Calculated properties

crystal, symmetry, method, calculated electronic band gap [eV]
rhombohedral BaCl6Re, "R-3, #148", r2SCAN+rVV10, 1.82